{"formula": "WMoO2S2", "sg": "Pmc21", "case": "(100) surface", "xc": "r2SCAN+rVV10", "surface energy [J/m2]": 1.47}
{"formula": "Sr2RhCd", "sg": "Fm-3m", "case": "(311) surface", "xc": "DFT (r2SCAN)", "remark": "perhaps lowered by a distortion", "surface energy [J/m2]": 0.38}